| crystal | system | functional | remark | result |
|---|---|---|---|---|
| dried amorphous SiO2, with strained, exposed Si and 1.4 free OH per nm² | C atom (bonded to 2 H, C and S) of intact adsorbed HexSH, coverage 0.69 per nm² | HSE06 ΔSCF on r2SCAN+rVV10 geometries | its lab check passed, but had no case like this; one small patch, and a learned potential made the glass; the surface is metastable, as it has a lower form | core-level C 1s binding energy (from the vacuum level of the adsorbate-free surface, calibrated to one measured line) 292.21 eV |
| amorphous InGaZnO4 | In atom (bonded to 5 O; 3.15 Å from the defect) at interstitial H (charge +1; as a hydroxyl; nearest metals Ga at 2.5 Å, In at 2.7 Å, In at 2.8 Å, Ga at 3.1 Å and In at 3.1 Å) | HSE06 on r2SCAN geometries | such values missed their lab check, which had only other elements; a learned potential made the glass; the sign means little, as η is near 1 | quadrupole coupling C_Q of ¹¹⁵In 257 MHz |
| single Cr atom on freestanding 1H-WSe2 monolayer with two adjacent Se column vacancies (four Se atoms missing) | at its adsorption site | r2SCAN+rVV10 | - | Bader charge of Cr 0.69 e; Hirshfeld moment of Cr 4.04 μB; net spin moment 4 μB; shortest Cr-W distance 2.67 Å; shortest Cr-Se distance 2.68 Å |
| aqueous cleavage of the Si-O bond of SiF2-O in the ring SiF2O(SiH2O) (a cluster model of strained SiO2) by F⁻ | 3 additional explicit water molecules, 1 M etchant, associative mechanism | ωB97M-V/SMD//B3LYP-D4 | this method missed its lab check; rough, as its top isn't a saddle | Gibbs energy barrier at 25 °C (largest rise from the reactants or any minimum reached first) 38.9 kJ/mol; log10 of the Eyring rate per bond in s⁻¹ (25 °C, 1 mol/L of etchant) 6.0 |